[HSE06] monoclinic hafnium(IV) oxide, oxygen self-interstitial neighboring niobium on the hafnium site, charge 0, spin 1/2, about C1 symmetry, nucleus: Hf with 8 O at 2.06 to 2.34 Å, 2.11 Å from the atom with the most spin (remark: this charge is never the stable one; the isotropic part lacks core polarization): principal component of A(¹⁷⁷Hf) with the smallest absolute value = -26.2 MHz, ¹⁷⁷Hf HFC principal value Aii (second largest in magnitude) = -26.6 MHz, largest-magnitude principal value of the ¹⁷⁷Hf hyperfine tensor = -28.2 MHz